Calculated properties

| crystal | symmetry | system | functional | calculated VBM–CBM gap [eV] |
|---|---|---|---|---|
| Ge2N4Si | Cc, No. 9 | - | PBE0@PBE | 4.68 |
| AgNi | P4/mmm, No. 123 | - | RPBE | 0.00 |
| B2 TiZn | Pm-3m | +0.8% biaxial strain in the (001) plane | WC | 0.00 |
| Pt3Ni3GeSi2 | Pm | - | WC | 0.00 |
| As2Se3 | - | free-standing 2D crystal, +0.8% uniaxial strain along the shortest lattice vector | HSE06@PBE | 2.20 |
| Mg2O3Zn | I4/mmm, No. 139 | uniaxial [100] strain of -1.6% | PBE0@PBE | 5.05 |
| Ba2Hf3O9Pb | P4/mmm, No. 123 | (110) plane strained biaxially by +1.5% | DFT-PBE | 3.22 |
| ordered Ga0.5Al0.5Sb | R3m, No. 160 | at p = 0.5 GPa | HSE06@PBE | 0.72 |